Calculated properties

## a-Ga2O3, O atom (neighbours Ga at 1.85 Å (which has 4 O), Ga at 1.88 Å (5 O), Ga at 2.01 Å (5 O)), defect-free, melt-quenched sample 8
LAK ΔSCF on r2SCAN geometries results
remark: not checked against measurements; a learned potential made the glass
O 1s BE shift vs. mean O BE of the defect-free film: -0.09 eV

## In-Ga-Zn oxide (amorphous, 1:3:2 metal atomic ratio), O atom (of those within 4 Å) whose 1s level changes most at an O vacancy (charge +2)
HSE06 ΔSCF on r2SCAN geometries results
remark: not checked against measurements; a learned potential made the glass; without the cell's charged background, about 0.2 eV higher per unit of positive charge; some sites include a lasting rearrangement of the glass
site-averaged O 1s CLS (33 sites, site BE minus mean O BE in the defect-free film): 0.37 eV
shift in O 1s core-electron binding energy (ΔCEBE) from the O average of the film without defects, minimum of 33 sites: -0.68 eV
O 1s core-level binding energy shift relative to the O average in the defect-free film (maximum over 33 sites): 1.02 eV
O 1s core-level binding energy shift relative to the O average in the defect-free film, averaged over the 5 sites bonded to 1 In and 2 Ga: 0.51 eV